We ran hybrid DFT (HSE06) on a (001)-oriented Mg₂BN₂Br surface (C2/c, No. 15) (slab thickness = 12.2 Å) and found that its computed band-gap energy is 4.2 eV.
When a neutral Se-site vacancy (site 2 of 2) in Sc₄BiAsSe₂ (P2/m, No. 10) (vs. pure elements, 32 atoms/cell) is calculated with hybrid DFT (HSE06) (remark: doubtful: it includes the strain energy of another functional's geometry), the formation energy is 4.2 eV.
When a (001)-oriented Ti₂Ge surface (I4/mmm, No. 139) (slab thickness = 7.1 Å) is calculated with hybrid DFT (HSE06), the DOS within ~0.2 eV of EF is 0.893 states/eV per atom.
We ran r2SCAN+D3(BJ) on Sb on the Cd site in CdHg₂Se₃ (Cc, No. 9) (x_Sb = 25%) and found that its computed maximum gap around the Fermi energy is 0.556 eV and its computed electronic gap between occupied and empty levels is 0.000 eV.
We ran hybrid DFT (HSE06) on the (10-10) surface of SrPd2Ga (P63/mmc) (3.8 Å film) and found that its workfunction is 2.9 eV.
When a (100)-oriented SrCu₃Ge₂ surface (C2/m, No. 12) (slab thickness = 21.3 Å) is calculated with DFT (PBEsol), the workfunction is 3.9 eV.
When La₂CoAl₈ (P4/mmm, No. 123) is calculated with hybrid DFT (HSE06), the DOS within ~0.4 eV of EF is 0.276 states/eV per atom.
We ran DFT (PBEsol) on a (112̄0)-oriented CoCu₂Al₄ surface (R3̄m, No. 166) (slab thickness = 5.5 Å) and found that its γ_surf is 1.5 J m⁻².
We ran r2SCAN+SOC on Sb on the Bi site in Pd₉CuBi₂ (P4/mmm, No. 123) (site fraction 1/4) and found that its DOS within ~0.4 eV of EF is 0.634 states/eV per atom.
We ran hybrid DFT (HSE06) on ordered Mg₀.₂₅Cd₀.₂₅Zn₀.₅O (I4̄m2, No. 119) and found that its electron band mass is 0.23 mₑ.
When Hf4SnC2Se (P-6m2) is calculated with optPBE-vdW (remark: doubtful: it includes the strain energy of another functional's geometry), the ΔHf is -1.0 eV atom⁻¹.
We ran MS-PBEl on a (101̄0)-oriented Au₃Ag₃Al₂ surface (P6̄2m, No. 189) (slab thickness = 6.3 Å) and found that its DOS within ~0.2 eV of EF is 0.324 states/eV per atom.
We ran DFT (r2SCAN) on MgFeNi2C (P4/mmm) and found that its computed band-gap energy is 0.0 eV.
When RhAl₃ (P6₃/mmc, No. 194) is calculated with DFT (PBEsol), the bulk modulus K is 144 GPa.
When As₂SO (P1̄, No. 2) is calculated with r2SCAN+D3(BJ), the volume per atom is 21 Å³ per atom.
When Ti on the Y site in Y₂Rh₃PdGa₄ (C222, No. 21) (site fraction 1/6) is calculated with DFT (r2SCAN), the substitution energy E_sub is 2.4 eV.
When ordered LaCuAl₀.₅Ga₂.₅ (Amm2, No. 38) is calculated with r2SCAN+D3(BJ)-ATM+SOC, the ΔHf is -0.6 eV atom⁻¹.
We ran hybrid DFT (HSE06) on a (110)-oriented PbHfO₃ surface (C2/m, No. 12) (slab thickness = 11.2 Å) and found that its nearest-neighbor distance averaged over all atoms is 2.078 Å, its distance between the top and bottom atomic planes of the slab is 10.23 Å and its shortest interatomic contact is 1.953 Å.
We ran DFT (r2SCAN) on a neutral Fe-on-Pb antisite defect in Sr₂FePbO₆ (P2₁/c, No. 14) (40-atom supercell) (remark: not the ground state; doubtful) and found that its spin polarisation near the Fermi level is 65.88 %.
When N on the C site (next to 4 Si) in ordered Ge₃.₅Si₃.₅C (P1, No. 1) (site fraction 1/4) is calculated with BEEF-vdW (remark: doubtful: it includes the strain energy of another functional's geometry), the substitution energy E_sub is -1.2 eV.
We ran r2SCAN+SOC on a (100)-oriented MgAuZn₂ surface (I4̄m2, No. 119) (slab thickness = 10.1 Å) (remark: doubtful) and found that its workfunction is 4.2 eV.
When Ge substituting for Sb (4-fold site) in Sr2Ag4BiSb3 (P-4m2) (1 in 12) is calculated with r2SCAN+SOC, the DOS within ~0.4 eV of EF is 0.236 states/eV per atom.
When a neutral Se-on-Ga antisite defect (next to 1 Ga, 1 S and 2 Se) in a sheet of ordered GaSe₀.₅S₀.₅ (32-atom supercell) is calculated with PBEsol+D3 (remark: doubtful), the VBM depth below vacuum is 5.3 eV.
When the (001) surface of SrIrIn2Ga2 (Pmma) (21.8 Å film) is calculated with hybrid DFT (HSE06), the DOS within ~0.2 eV of EF is 0.330 states/eV per atom.